First-principles data

Crystal & Space group & Functional & Result \\
\hline
ordered Sn0.5Si0.5P & I-42d & optB88-vdW & density of states N(E) averaged over approximately EF ± 0.2 eV 0.057 states/eV per atom \\
CsTlRuBr6 & F-43m & DFT-PBEsol & density of states N(E) averaged over approximately EF ± 0.2 eV 0.621 states/eV per atom; degree of spin polarisation around EF -99.61 %; maximum local spin moment 1.333 μ_B \\